{"formula": "cyclic C(CCO)CCHCHCH adsorbed on the Rh(211) surface", "xc": "rev-vdW-DF2", "shortest C–Rh bond length between adsorbate and surface [Å]": 1.98, "adsorbate O–C bond length [Å]": 1.22, "r_max(C–C), adsorbate-internal bonds [Å]": 1.49}